Simulation summary

Crystal & Symmetry & Case & Functional & Remark & Result & lab value \\
\hline
ZrVO4 (110) & C2/m, No. 12 & terminated by O over O and V, from the bulk band edges & r2SCAN+U & - & ionization potential 5.72 eV & - \\
LiH & - & vacancy-mediated H self-diffusion, rock-salt, 1+ charge state & RPA+ on HSE06's orbitals & - & migration barrier (one hop, over the shortest distance, 2.83 Å) 0.56 eV & - \\
Sr3MgRh3 (100) & Cmcm, No. 63 & terminated by Sr3MgRh3 over Sr3MgRh3 & r2SCAN & - & work function 3.08 eV & - \\
Ca2V2O7 & C2/m, No. 12 & Ni atom occupying a vanadium lattice site (Ni_V) & HSE06 & - & transition level above valence band (-1/-2) 2.27 eV; transition level below conduction band (-1/-2) 2.51 eV; transition level above valence band (-2/-3) 4.30 eV; transition level below conduction band (-2/-3) 0.48 eV & - \\
NaLuS2 & R-3m, No. 166 & Mg atom occupying a Na lattice site (Mg_Na) & r2SCAN with HSE06 band edges & further charges may be stable & transition level above valence band (+1/0) 3.23 eV; transition level below conduction band (+1/0) 0.05 eV & - \\
Lu2BiO2 (101) & I4/mmm, No. 139 & terminated by half a layer of Bi over O & r2SCAN & - & outer atoms move out from slab middle (Bi) -0.54 Å & - \\
2H-MoS2 & P6_3/mmc, No. 194 & Mg atom occupying a Mo lattice site (Mg_Mo) & r2SCAN+rVV10 with HSE06 band edges & further charges may be stable & transition level above valence band (0/-1) 0.33 eV; transition level below conduction band (0/-1) 1.14 eV; transition level above valence band (-1/-2) 0.88 eV; transition level below conduction band (-1/-2) 0.59 eV & - \\
Mn3CrTe8 & R-3m, No. 166 & - & r2SCAN+rVV10 & - & exfoliation energy 22.0 meV/Å²; exfoliation energy 93 meV/atom; exfoliation energy from a better stacking 23.8 meV/Å²; layer states at Fermi level 0.22 per eV per atom; layer work function 5.04 eV & - \\
beta-Si3N4 & P63/m & interstitial O next to interstitial O & HSE06 & O_i–O_i can rearrange into a lower defect & net spin moment (charge 0) 0 μB; net spin moment (charge -1) 1 μB; net spin moment (charge -2) 0 μB & - \\
pre-perovskite PbTiO3 & - & Nb atom occupying a Ti lattice site (Nb_Ti) & r2SCAN with HSE06 band edges & - & unpaired electrons (charge +1) 0.00; unpaired electrons (charge 0) 1 & - \\
rhombohedral Al4C3 & - & - & r2SCAN & - & formation energy -0.22 eV/atom & formation enthalpy = -215.8 kJ/mol (298 K) \\
hexagonal FeInO3 (10-11) & - & terminated by half a layer of O over half a layer of FeO, half a layer of In, half a layer of FeO, half a layer of O and In, from the bulk band edges & r2SCAN+U & - & electron affinity 4.26 eV & - \\